[r2SCAN+rVV10] clean Si(111)-(2×2) with adatoms, reaction PH3(g) → PH2* + H* (dissociative adsorption; PH2 goes to the Si rest atom and H to the Si adatom) at an adatom and the nearest rest atom (bare Si and bare Si), 1.54 nm² cell: r(P-Si), bond formed, in the product geometry = 2.27 angstrom, r(H-Si), bond formed, in the product geometry = 1.50 angstrom